At the HSE06 on r²SCAN geometries level, MgZnO₂:Sb (space group Pmc2₁) with Sb substituting 12.5% of Zn, [Sb_Zn] = 2.6×10²¹ cm⁻³ (ordered alloy, periodic array of neutral dopants, at the undoped r2SCAN lattice, site symmetry m, no spin-orbit coupling) (remark: not checked against measurements; the host is distorted throughout the cell; another form is close in energy, and other methods may prefer it; one dopant per cell can't show mixed charge states) shows a number of mobile carriers per dopant in the bands of the host of 0.00.
According to TASK on r²SCAN geometries, ZnO (P63mc) with Pb on 1.39% of the Zn sites (5.9×10²⁰ cm⁻³) (periodic array of neutral dopants, at the undoped r2SCAN lattice, no spin-orbit coupling) (remark: not checked against measurements; one dopant per cell can't show mixed charge states) has a number of mobile carriers per dopant in the bands of the host of 0.00.
According to LAK on r²SCAN geometries, O_P-doped InAlP₂ (P-4m2) at 6.25% site fraction, 1.4×10²¹ O/cm³ (ordered alloy, periodic array of neutral dopants, at the undoped r2SCAN lattice, no spin-orbit coupling) (remark: not checked against measurements; one dopant per cell can't show mixed charge states) has a number of mobile carriers per dopant in the bands of the host of 0.00.
At the LAK on r²SCAN geometries level, 4H-SiC (P63mc) with Se on 2.78% of the C sites (1.3×10²¹ cm⁻³) (periodic array of neutral dopants, site beside 4 Si (hexagonal), at the undoped r2SCAN lattice, site symmetry m, no spin-orbit coupling) (remark: not checked against measurements; another form is close in energy, and other methods may prefer it; one dopant per cell can't show mixed charge states) shows a number of mobile carriers per dopant in the bands of the host of 0.00.
According to r2SCAN meta-GGA, Pb-substituted SiGe (F-43m, 1.56% Pb occupancy on the Si site, 3.7×10²⁰ cm⁻³) (ordered alloy, periodic array of neutral dopants, at the undoped r2SCAN lattice, no spin-orbit coupling) (remark: not checked against measurements) has a number of mobile carriers per dopant in the bands of the host of 0.00.
At the r2SCAN meta-GGA level, GaN:Sc (P6₃mc) with [Sc] = 6.1×10²⁰ cm⁻³ (1.39% of Ga sites) (periodic array of neutral dopants, at the undoped r2SCAN lattice, no spin-orbit coupling) (remark: not checked against measurements) shows a number of mobile carriers per dopant in the bands of the host of 0.00.
At the r2SCAN meta-GGA level, Si₃Ge (P-4m2) with a substitutional Sn concentration of 3.8×10²⁰/cm³ (1.04% of Si lattice sites) (ordered alloy, periodic array of neutral dopants, site beside 2 Si and 2 Ge, at the undoped r2SCAN lattice, site symmetry mm2, no spin-orbit coupling) (remark: not checked against measurements; another form is close in energy, and other methods may prefer it) shows a number of mobile carriers per dopant in the bands of the host of 0.00.
According to LAK on r²SCAN geometries, GaAs (F-43m) with Hf on 3.12% of the Ga sites (6.9×10²⁰ cm⁻³) (periodic array of neutral dopants, at the undoped r2SCAN lattice, no spin-orbit coupling) (remark: not checked against measurements; one dopant per cell can't show mixed charge states) has a number of mobile carriers per dopant in the bands of the host of 0.00.
At the LAK on r²SCAN geometries level, nitrogen-doped silicon (Fd-3m) with a substitutional dopant concentration of 2.3×10²⁰ cm⁻³ (0.463 at.%) (periodic array of neutral dopants, at the undoped r2SCAN lattice, site symmetry 3m, no spin-orbit coupling) (remark: not checked against measurements; another form is close in energy, and other methods may prefer it; one dopant per cell can't show mixed charge states) shows a number of mobile carriers per dopant in the bands of the host of 0.00.